Simulation summary

formula & symmetry & system & theory & remark & result \\
\hline
Ni2CuSe6 & C2/m & +2% uniaxial strain along [010], other dimensions held & HSE12 & - & density of states within about 0.2 eV of the Fermi level 0.382 states/eV per atom \\
CuCo$_3$Nb$_2$ & R$\bar{3}$m & (10$\bar{1}$0) biaxial strain, ε = +1% & revTPSS & - & density of states within about 0.2 eV of the Fermi level 1.395 states/eV per atom \\
Sb$_3$Te$_4$ & R$\bar{3}$m & - & r2SCAN+D3(BJ) & doubtful & density of states within about 0.2 eV of the Fermi level 0.465 states/eV per atom \\
AgNi$_3$Al$_4$ & P$\bar{4}$m2 & +1.6% axial strain in the [001] direction & HSE & - & density of states within about 0.2 eV of the Fermi level 0.223 states/eV per atom \\
trigonal BaSi$_2$ & - & +1.5% equibiaxial strain in (11$\bar{2}$0), other strain components zero & HSE & - & density of states within about 0.2 eV of the Fermi level 0.192 states/eV per atom; mean Fermi velocity 6.653 10⁵ m/s \\
GaCu$_2$Co$_2$Sb & P$\bar{6}$m2 & - & r²SCAN & - & density of states within about 0.2 eV of the Fermi level 0.696 states/eV per atom \\
infinite-layer CuSrO$_2$ & - & - & rMS-RPBEl & - & density of states within about 0.2 eV of the Fermi level 0.179 states/eV per atom; mean Fermi velocity 6.852 10⁵ m/s \\
CuPTe₃ & Cmc2₁, No. 36 & fixed CuAsTe₃ cell & optB86b-vdW & - & density of states within about 0.2 eV of the Fermi level 0.119 states/eV per atom \\